First-principles data

[r2SCAN meta-GGA] TbRu3B2 [P6/mmm, #191]: resistivity ρa at T = 300 K = 49 uOhm cm, electrical resistivity along the c axis at 300 K = 25 uOhm cm
[r2SCAN meta-GGA] Sc4RhIr2 [R-3m]: resistivity ρa at T = 300 K = 24 uOhm cm, electrical resistivity along the c axis at 300 K = 20 uOhm cm
[PBEsol + SOC] Hf2ZrN [Cmmm, #65]: resistivity ρa at T = 300 K = 30 uOhm cm, electrical resistivity along the b axis at 300 K = 23 uOhm cm, electrical resistivity along the c axis at 300 K = 18 uOhm cm
[GGA-PBEsol] CrPdPt2 [P4/mmm, #123]: resistivity ρa at T = 300 K = 17 uOhm cm, electrical resistivity along the c axis at 300 K = 18 uOhm cm
[GGA-PBEsol] MnB4 [Pnnm]: resistivity ρa at T = 300 K = 29 uOhm cm, electrical resistivity along the b axis at 300 K = 22 uOhm cm, electrical resistivity along the c axis at 300 K = 360 uOhm cm
[r2SCAN meta-GGA] ZrPd2 [I4/mmm]: resistivity ρa at T = 300 K = 13 uOhm cm, electrical resistivity along the c axis at 300 K = 25 uOhm cm
[r2SCAN meta-GGA] YNi2Cu3 [P6/mmm, #191]: resistivity ρa at T = 300 K = 10 uOhm cm, electrical resistivity along the c axis at 300 K = 8.6 uOhm cm
[PBEsol + SOC] YRu4Sn6 [I-42m, #121]: resistivity ρa at T = 300 K = 240 uOhm cm, electrical resistivity along the c axis at 300 K = 220 uOhm cm
[r2SCAN meta-GGA] Ti2AlC [R3m, #160]: resistivity ρa at T = 300 K = 9.9 uOhm cm, electrical resistivity along the c axis at 300 K = 90 uOhm cm; vs measured: Ti2AlC (P63/mmc): resistivity 39 μΩ cm (300 K), resistivity 23 μΩ cm (300 K)
[GGA-PBEsol] FeNi5 [Cmmm, #65]: resistivity ρa at T = 300 K = 1.9 uOhm cm, electrical resistivity along the b axis at 300 K = 2.0 uOhm cm, electrical resistivity along the c axis at 300 K = 2.0 uOhm cm
[r2SCAN meta-GGA] RhGe4 [P3121, #152]: resistivity ρa at T = 300 K = 180 uOhm cm, electrical resistivity along the c axis at 300 K = 73 uOhm cm
[GGA-PBEsol] Fe7Co [R-3m, #166]: resistivity ρa at T = 300 K = 9.6 uOhm cm, electrical resistivity along the c axis at 300 K = 10 uOhm cm
[GGA-PBEsol] Fe8Al [I4/mmm, #139]: resistivity ρa at T = 300 K = 21 uOhm cm, electrical resistivity along the c axis at 300 K = 18 uOhm cm
[PBEsol + SOC] IrGe [Pnma, #62]: resistivity ρa at T = 300 K = 98 uOhm cm, electrical resistivity along the b axis at 300 K = 25 uOhm cm, electrical resistivity along the c axis at 300 K = 56 uOhm cm
[r2SCAN meta-GGA] Ca2PdZn2 [Immm, #71]: resistivity ρa at T = 300 K = 16 uOhm cm, electrical resistivity along the b axis at 300 K = 17 uOhm cm, electrical resistivity along the c axis at 300 K = 31 uOhm cm
[r2SCAN meta-GGA] Zr3SiC [Cmcm]: resistivity ρa at T = 300 K = 18 uOhm cm, electrical resistivity along the b axis at 300 K = 52 uOhm cm, electrical resistivity along the c axis at 300 K = 48 uOhm cm